| crystal | symmetry | functional | remark | result |
|---|---|---|---|---|
| K5CrO4F2 | Amm2 | r2SCAN+U | - | Curie–Weiss θ -1.5 K |
| CaAuF₆ | P1̄ | r2SCAN | - | C11 81.6 GPa; C12 11.1 GPa; C13 30.6 GPa; C22 61.7 GPa; C23 48.5 GPa; C33 80.9 GPa |
| La5Ir2Ge5 | C2/m | r2SCAN | - | average volume per atom 25.1 Å^3/atom |
| Tl2PoCl6 | P21/c | r2SCAN+rVV10 | - | Po–Cl nearest-neighbor distance 2.60 angstrom; Tl–Cl nearest-neighbor distance 3.25 angstrom |
| ordered YIn₀.₂₅Ga₀.₇₅ | Pmm2 | r2SCAN | - | Ga 4s orbital occupancy per atom 1.1; occupied Ga 4s band centre relative to EF -6.14 eV; Ga 4p orbital occupancy per atom 2.5; occupied Ga 4p band centre relative to EF -1.77 eV |
| Ti₄Mo₃Cu | Pmmm | r2SCAN | - | average volume per atom 15.3 Å^3/atom |
| VCoNiRh | Pmmm | r2SCAN | metallic, and in good metals electrons carry most of the heat | Pugh's ratio B/G 1.72; longitudinal sound velocity 6.37 km/s; transverse elastic wave velocity vt 3.64 km/s; average speed of sound 4.05 km/s; Debye temp. 527 K; minimum lattice thermal conductivity 1.5 W/(m·K) |
| MnScCl₆ | C2 | r2SCAN+U+rVV10 | - | mean Bader basin volume V_Bader of Mn 9.4 Å³; mean Bader basin volume V_Bader of Sc 9.6 Å³; mean Bader basin volume V_Bader of Cl 29.3 Å³ |
| YPdF₆ | P1̄ | r2SCAN | - | largest spin magnetic moment in an atom-centered sphere 0.63 μ_B |
| YFe3 | R-3m | r2SCAN | - | plasma frequency 2.72 eV; root-mean-square Fermi velocity 2.93 ×10⁵ m/s; figure of merit ρ0λ 25.1 ×10⁻¹⁶ Ω m²; minimum plasma frequency 2.28 eV; largest principal plasma frequency 2.92 eV; electrical resistivity times electron mean free path (ρ·λ) for transport along the best axis 23.3 ×10⁻¹⁶ Ω m² |
| SrMgPH | R-3m | r2SCAN | - | density-of-states mass of conduction electrons 2.8 m0; conduction-band effective DOS at room temperature 1.2e+20 per cm³; CB1–CB2 separation 0.50 eV; mh 0.92 m0; mh* (DOS) 0.83 m0; valence band effective density of states Nv at room temperature 1.9e+19 per cm³ |
| CaMgAg₂Al₂ | P3̄m1 | r2SCAN | - | Ag 4d orbital occupancy per atom 9.8; occupied Ag 4d band centre relative to EF -5.67 eV; Al 3p orbital occupancy per atom 3.0; occupied Al 3p band centre relative to EF -2.46 eV |
| Li₂PbHgF₈ | C2/m | r2SCAN | - | average volume per atom 13.2 Å^3/atom |
| C₄H₁₂CuN₈ | P1̄ | r2SCAN+rVV10 | - | N–H nearest-neighbor distance 1.02 angstrom; C–H nearest-neighbor distance 1.09 angstrom; dNN(N–N) 1.16 angstrom; Cu–N nearest-neighbor distance 2.00 angstrom |
| Sr2H3Cl | P-3m1 | r2SCAN | - | conduction-band effective mass 0.57 m0 |
| AgAuBr₄ | C2/c | r2SCAN + spin-orbit coupling | - | magnitude of the valence-band spin splitting 0.00 meV; spin-splitting coefficient αVB 0.00 eV Å; magnitude of the conduction-band spin splitting 0.00 meV; coefficient α of the linear-in-k spin splitting in the conduction band 0.00 eV Å |
| La₂Ir₃Ga | R3̄m | r2SCAN | - | Fermi-level DOS including spin-orbit effects 0.38 per eV per atom |
| Hf₂TiRu | P4/mmm | r2SCAN | - | Im ε_inter at ħω = 3 eV 15; Im ε_inter at ħω = 5 eV 12 |
| NaLi₂TlCl₆ | R3 | r2SCAN + spin-orbit coupling | - | magnitude of the valence-band spin splitting 32 meV; magnitude of the conduction-band spin splitting 0.00 meV |
| Ti₃FePd₁₂ | P4/mmm | r2SCAN | - | average volume per atom 14.7 Å^3/atom |
| YNi2RuB | P4/mmm | r2SCAN | - | absorption cross section per particle volume (C_abs/V) for a small sphere immersed in water, 400 to 700 nm 14 μm²/μm³; absorption cross section per particle volume (C_abs/V) for a small sphere immersed in water, 700 to 1350 nm 3.9 μm²/μm³ |
| PdV₂Se₆ | C2/m | r2SCAN+rVV10 | - | ρλ figure of merit along the worst transport axis 327 ×10⁻¹⁶ Ω m² |
| La₂Au₂Zn₃ | C2/m | r2SCAN | - | La 5d orbital occupancy per atom 2.6; occupied La 5d band centre relative to EF -2.29 eV; La 4f orbital occupancy per atom 0.2; occupied La 4f band centre relative to EF -2.02 eV; Au 5d orbital occupancy per atom 9.6; occupied Au 5d band centre relative to EF -4.95 eV |
| Ga₂Al₂Sn | I4/mmm | r2SCAN | - | average volume per atom 19.9 Å^3/atom |